Task: estimate the PBEsol result for Co3Pt3Al2 [Fmmm] (on the lattice of Co3Au3Al2).
Answer: DOS within ~0.2 eV of EF 1.167 states/eV per atom, near-EF spin polarization -76.52 % and largest on-site spin moment 1.611 μB

Task: estimate the WC result for GaBAsSb [Immm].
Answer: DOS within ~0.2 eV of EF 0.415 states/eV per atom and average Fermi velocity 9.408 10⁵ m/s

Q: What does r2SCAN give for the zirconium titanium molybdenum silicide ZrTiMo2Si4 [Pmm2]?
A: The DOS within ~0.2 eV of EF is 0.528 states/eV per atom.

Task: estimate the PBE result for Pd2GeSi [P2_1/m].
Answer: DOS within ~0.2 eV of EF 0.294 states/eV per atom

Q: What does PBE give for the lithium indium tin antimonide LiInSnSb2 [P-4m2]?
A: The DOS within ~0.2 eV of EF is 0.409 states/eV per atom.

Task: estimate the WC result for the zirconium tungsten selenide ZrWSe8 [P422].
Answer: DOS within ~0.2 eV of EF 0.296 states/eV per atom

Q: What does PBE+D3 give for the silver indium oxide AgInO2 [P4mm] (remark: doubtful)?
A: The DOS within ~0.2 eV of EF is 0.332 states/eV per atom and the average Fermi velocity is 1.913 10⁵ m/s.

Task: estimate the revPBE result for rock-salt ZrN [Fm-3m].
Answer: DOS within ~0.2 eV of EF 0.341 states/eV per atom and average Fermi velocity 10.05 10⁵ m/s

Task: estimate the revPBE result for Pt2CoNi intermetallic [I-4m2].
Answer: DOS within ~0.2 eV of EF 1.143 states/eV per atom, average Fermi velocity 2.995 10⁵ m/s, near-EF spin polarization -56.78 % and largest on-site spin moment 1.887 μB

Q: What does PBE give for Sr2Pd4As2SbP [P4mm] (+0.8% biaxial strain in the (100) plane)?
A: The DOS within ~0.2 eV of EF is 0.442 states/eV per atom, the strain energy Es is 1.137 meV per atom and the average in-plane stress (tensile positive) is 1.171 GPa.

Q: What does PBEsol give for RbLi4La intermetallic [P6/mmm]?
A: The DOS within ~0.2 eV of EF is 0.869 states/eV per atom.

Task: estimate the SCAN result for ZrBrCl [P4/nmm].
Answer: DOS within ~0.2 eV of EF 1.556 states/eV per atom